DFT results

According to DFT-r2SCAN, Mg2PdSn2 [C2/m] has a 4d-projected electron count per Pd site in the occupied bands of 9.5, a centre of gravity of the occupied Pd 4d states with respect to the Fermi energy of -3.67 eV, a 5s-projected electron count per Sn site in the occupied bands of 1.5, a centre of gravity of the occupied Sn 5s states with respect to the Fermi energy of -7.60 eV, a 5p-projected electron count per Sn site in the occupied bands of 3.3 and a centre of gravity of the occupied Sn 5p states with respect to the Fermi energy of -3.03 eV. At the DFT-r2SCAN level, Ti5VS10 [P-1] shows a 3d-projected electron count per Ti site in the occupied bands of 2.7, a centre of gravity of the occupied Ti 3d states with respect to the Fermi energy of -3.43 eV, a 3d-projected electron count per V site in the occupied bands of 3.8, a centre of gravity of the occupied V 3d states with respect to the Fermi energy of -1.93 eV, a 3p-projected electron count per S site in the occupied bands of 4.6 and a centre of gravity of the occupied S 3p states with respect to the Fermi energy of -3.71 eV. According to r2SCAN+rVV10, C12H8F3N3O [P-1] has a 2p-projected electron count per C site in the occupied bands of 2.5, a DOS-weighted average of E − E_VBM over occupied C 2p states of -5.28 eV, a 1s-projected electron count per H site in the occupied bands of 0.7, a DOS-weighted average of E − E_VBM over occupied H 1s states of -6.04 eV, a 2p-projected electron count per O site in the occupied bands of 4.6 and a DOS-weighted average of E − E_VBM over occupied O 2p states of -3.19 eV. According to DFT-r2SCAN, Ga5InSc6 [No. 71] has a 3d-projected electron count per Sc site in the occupied bands of 1.9, a centre of gravity of the occupied Sc 3d states with respect to the Fermi energy of -1.98 eV, a 5s-projected electron count per In site in the occupied bands of 1.2, a centre of gravity of the occupied In 5s states with respect to the Fermi energy of -6.39 eV, a 5p-projected electron count per In site in the occupied bands of 2.3 and a centre of gravity of the occupied In 5p states with respect to the Fermi energy of -3.05 eV. At the DFT-r2SCAN level, Ga2Zn2Cu2Sc [No. 12] shows a 3d-projected electron count per Sc site in the occupied bands of 2.0, a centre of gravity of the occupied Sc 3d states with respect to the Fermi energy of -1.90 eV, a 3d-projected electron count per Cu site in the occupied bands of 9.8, a centre of gravity of the occupied Cu 3d states with respect to the Fermi energy of -3.40 eV, a 3d-projected electron count per Zn site in the occupied bands of 9.9 and a centre of gravity of the occupied Zn 3d states with respect to the Fermi energy of -7.79 eV. According to r2SCAN+rVV10, BaAs [No. 71] has a 5p-projected electron count per Ba site in the occupied bands of 6.0, a DOS-weighted average of E − E_VBM over occupied Ba 5p states of -13.76 eV, a 4s-projected electron count per As site in the occupied bands of 1.8, a DOS-weighted average of E − E_VBM over occupied As 4s states of -10.05 eV, a 4p-projected electron count per As site in the occupied bands of 4.5 and a DOS-weighted average of E − E_VBM over occupied As 4p states of -2.07 eV. According to r2SCAN+rVV10, InSe2H [No. 9] has a 5s-projected electron count per In site in the occupied bands of 1.0, a DOS-weighted average of E − E_VBM over occupied In 5s states of -6.13 eV, a 5p-projected electron count per In site in the occupied bands of 1.6, a 1s-projected electron count per H site in the occupied bands of 0.6, a DOS-weighted average of E − E_VBM over occupied H 1s states of -4.54 eV and a 4p-projected electron count per Se site in the occupied bands of 4.5. According to r2SCAN+rVV10, SnCsAs [No. 12] has a 5p-projected electron count per Cs site in the occupied bands of 5.9, a DOS-weighted average of E − E_VBM over occupied Cs 5p states of -10.02 eV, a 5s-projected electron count per Sn site in the occupied bands of 1.6, a DOS-weighted average of E − E_VBM over occupied Sn 5s states of -6.86 eV, a 5p-projected electron count per Sn site in the occupied bands of 2.3 and a 4s-projected electron count per As site in the occupied bands of 1.7. At the DFT-r2SCAN level, Ti2CrRh9 [P4/mmm] shows a 3d-projected electron count per Ti site in the occupied bands of 2.7, a centre of gravity of the occupied Ti 3d states with respect to the Fermi energy of -2.46 eV, a 3d-projected electron count per Cr site in the occupied bands of 4.9, a centre of gravity of the occupied Cr 3d states with respect to the Fermi energy of -2.22 eV, a 4d-projected electron count per Rh site in the occupied bands of 8.2 and a centre of gravity of the occupied Rh 4d states with respect to the Fermi energy of -2.94 eV. At the DFT-r2SCAN level, tetragonal scheelite bismuth vanadate shows a 2p-projected electron count per O site in the occupied bands of 4.8 and a DOS-weighted average of E − E_VBM over occupied O 2p states of -2.72 eV. According to DFT-r2SCAN, Ru2LaGe2B [No. 123] has a 5d-projected electron count per La site in the occupied bands of 2.2, a centre of gravity of the occupied La 5d states with respect to the Fermi energy of -3.22 eV, a 4f-projected electron count per La site in the occupied bands of 0.2, a centre of gravity of the occupied La 4f states with respect to the Fermi energy of -2.24 eV, a 4d-projected electron count per Ru site in the occupied bands of 7.3 and a centre of gravity of the occupied Ru 4d states with respect to the Fermi energy of -3.28 eV. According to DFT-r2SCAN, Pt9Ni2Mn [No. 123] has a 3d-projected electron count per Mn site in the occupied bands of 5.5, a centre of gravity of the occupied Mn 3d states with respect to the Fermi energy of -2.91 eV, a 3d-projected electron count per Ni site in the occupied bands of 8.7, a centre of gravity of the occupied Ni 3d states with respect to the Fermi energy of -1.99 eV, a 5d-projected electron count per Pt site in the occupied bands of 9.0 and a centre of gravity of the occupied Pt 5d states with respect to the Fermi energy of -3.59 eV.